Calculated properties

PBE0-D3(BJ)//ωB97X-D3(BJ) predicts that the Ga(SiCl3)Cl + Cl⁺ + 2e⁻ channel in the electron ionization of gas-phase Ga(SiCl3)Cl2 (remark: not checked against measurements) has a thermochemical threshold E_th(0 K) of 17.10 eV. HSE06 on r2SCAN+rVV10 geometries predicts that wurtzite GaN with Ca on 12.5% of the cation sites and Zr on 12.5% of the cation sites (stress-free, one quasi-random Ga36Ca6Zr6N48 cell, uniform polarization reversal through the layered hexagonal structure) (remark: not checked against measurements) has a switching barrier E_b of 283.9 meV per formula unit. r2SCAN meta-GGA predicts that Al solute in vanadium nitride (P-6m2) (rich limits from the elemental reference phases or the onset of spontaneous vacancy formation, neglecting secondary compound phases) (remark: not checked against measurements; a structure wasn't relaxed in its final electronic state) has an activation energy for interstitial diffusion at equilibrium under V-rich conditions, referenced to the most stable site of 8.35 eV and an activation energy for interstitial diffusion at equilibrium under N-rich conditions, referenced to the most stable site of 11.06 eV. RPBE-D3//r2SCAN+rVV10 predicts that AlMe3 adsorbed on amorphous Al2O3 with 7.2 F per nm² (coverage 0.90 per nm², intact) (remark: not checked against measurements; partly dissociated, with a bond stretched by over 18%; one small patch, and a learned potential made the glass; the surface is metastable, as it has a lower form; at best metastable, as a reacted form is lower in r2SCAN+rVV10; a bond of the surface opens) has an adsorption energy referenced to ½ (AlMe3)2 of -0.91 eV. ωB97M-V/SMD//B3LYP-D4 gives the aqueous cleavage of the Si-O bond of Si(OH)3-OHf(OH)3 (a cluster model of a silicate of Hf) by water (3 further explicit waters, in pure water, associative path) (remark: this method missed its lab check; includes the metal's uptake of water; the metal may hold too few waters; forms with a further bridge, which can be much lower, were left out) an electronic energy of the reactant complex relative to the isolated reactants of -121.1 kJ/mol, an electronic energy of TS1 (Si–O bond formation and H transfer) relative to the separated reactants of -45.8 kJ/mol, an electronic energy change on forming the intermediate adduct from the isolated reactants of -81.2 kJ/mol, an electronic energy of TS2 (Si-O bond cleavage) relative to the separated reactants of -69.7 kJ/mol and an E_elec(PC) rel. to isolated reactants of -93.4 kJ/mol. PBEsol on HSE06 geometries predicts that substitutional Ni in diamond cubic silicon (charge -2, spin 1, about C3v symmetry, nucleus: Si with 1 Ni at 2.26 Å and 3 Si at 2.35 to 2.37 Å, 2.26 Å from the atom with the most spin, mean of 3 alike) has an atomic spin population (Voronoi partitioning) of 0.160 electrons. RPBE//rev-vdW-DF2 predicts that the reaction Cu(hfac)(vtms)* + O* → Cu(CF3C(O)CC(CF3)O)(vtms)* + OH* on Cu(111) (hfac: hexafluoroacetylacetonate, vtms: vinyltrimethylsilane, SiC5H12) (remark: this method puts whole depositions too far uphill) has a reaction energy for separately adsorbed reactants and products of 0.24 eV. optB88-vdW//rev-vdW-DF2 predicts that MoO(OH)Br2* → MoO2Br2* + H* on the Si-terminated (10-11) surface of hexagonal MoSi2 (remark: this method puts whole depositions too far uphill) has a reaction energy for separately adsorbed reactants and products of -0.67 eV. r2SCAN+rVV10 predicts that monoclinic (P21/c) Hf0.5Zr0.5O2 with Y on 6.25% of the cation sites, Gd on 6.25% of the cation sites and compensating vacancies on 3.12% of the O sites (stress-free, one quasi-random Hf14Zr14Y2Gd2O62 cell) (remark: not checked against measurements) has a VRH bulk modulus of 185 GPa and an arithmetic mean of the Voigt and Reuss shear moduli of 89 GPa. LAK predicts that diiridium phosphide (Fm-3m) (remark: not checked against measurements; the lattice has imaginary phonons at 295 K in one or more functionals) has a total Fermi surface area, summed over both spins of 33.4 Å⁻², an average carrier speed at the Fermi level of 12.0 ×10⁵ m/s and a N(E_F) of 0.249 states/(eV atom). CCSD(T)//ωB97X-D3(BJ) gives the gas-phase ion-pair formation e⁻ + SiMe3(O2CH) → SiMe3⁺ + O2CH⁻ + e⁻ (remark: not checked against measurements) a thermochemical threshold E_th(0 K) of 8.20 eV. r2SCAN meta-GGA predicts that an added Mg atom in a-WN (initial guess: largest voids, structure relaxed, mean across sites) (remark: this method missed its lab check; a learned potential made the glass; the glass settled further at some sites; other atoms move most in some hops; single hops understate the barrier to diffusion) has a single-hop diffusion barrier, easiest hop of 1.76 eV and an E_sol(TS) of the lowest-barrier hop, ref. bulk Mg of 0.47 eV.